First-principles data

Ru2Co4Ni [R3m] | MACE-MPA-0 (machine-learned potential) | V/N 12 Å3/atom
Hf<sub>2</sub>Zr<sub>2</sub>S<sub>7</sub>Se [P3m1] | PET-OMat-S+D3(BJ) (machine-learned potential) | V/N 22 Å3/atom
SrLaInO<sub>4</sub> [I4mm] | MACE-MPA-0 (machine-learned potential) | V/N 16 Å3/atom
V<sub>5</sub>Pb [Cmmm] | DFT-r2SCAN | V/N 15 Å3/atom